| crystal | symmetry | system | functional | remark | result |
|---|---|---|---|---|---|
| TiTa3C4 | I4/mmm | - | DFT (r2SCAN) | - | rigidity modulus 232 GPa; Young's modulus of elasticity 562 GPa |
| KInS2 | P63/mmc | - | r²SCAN+rVV10 | - | maximum acousto-optical figure of merit n⁶p²/(ρv³) for longitudinal sound waves 2.02 10⁻¹⁵ s³/kg; Brillouin figure (n⁷p²/ρv)_max 100 10⁻⁹ m² s/kg; pressure dependence of the mean index of refraction d⟨n⟩/dP 1.48 10⁻³ per GPa; highest photoelastic stress coefficient 7.76 per TPa |
| NiOsO4 | Cmmm | - | DFT (r2SCAN) | - | rigidity modulus 98 GPa; Young's modulus of elasticity 252 GPa |
| LaPaTe4 | R-3m | - | r²SCANh | - | total magnetic moment per atom 0.00 μB per atom |
| Y9Mg4Co | P6_3/mmc | - | DFT (r2SCAN) | - | total magnetic moment per atom 0.10 μB per atom |
| ordered AlSb0.5P0.5 | I-42d | - | hybrid DFT (HSE06) | - | ω_max(Γ) in HSE06 without LO-TO splitting 422 cm⁻¹; absolute Raman efficiency of the dominant line in the 150 to 450 cm⁻¹ window at the HSE06 level 2356.0 10⁻⁹ per cm and steradian; total Raman scattering efficiency in the 150–450 cm⁻¹ range (HSE06, LO modes excluded) 3627.6 10⁻⁹ per cm and steradian; Raman area ratio A_peak/A_total (strongest peak within 150–450 cm⁻¹ over full spectrum, HSE06) 59 %; position of the strongest Raman peak between 150 and 450 cm⁻¹ (HSE06) 324 cm⁻¹ |
| CdSiSb2 | I-42d | (102) slab | r²SCAN+rVV10 | - | surface formation energy 0.63 J/m^2 |
| CuBe2GaSe4 | I-42m | (111) surface | r²SCAN+rVV10 | may be polar | surface formation energy 0.83 J/m^2 |
| Fe3Pt13 | Amm2 | - | DFT (r2SCAN) | - | highest magnetic moment on any atom 3.49 Bohr magnetons; magnetization 0.74 T; magnitude of the spin polarisation P at the Fermi energy 31 %; energy of the lowest non-ferromagnetic order relative to the ferromagnetic state 21 meV per magnetic atom |
| BeAl2SiN4 | I-42m | - | G0W0@r²SCAN, before the exciton | - | computed G₀W₀ quasiparticle gap (excitonic effects neglected) 5.51 eV |
| CaCu2Si | Pnma | - | DFT (r2SCAN) | - | ΔE_f -0.31 eV atom⁻¹ |
| ordered ScIn0.5Al0.5 | Fm-3m | (311) slab | DFT (r2SCAN) | perhaps lowered by a distortion | surface formation energy 1.30 J/m^2 |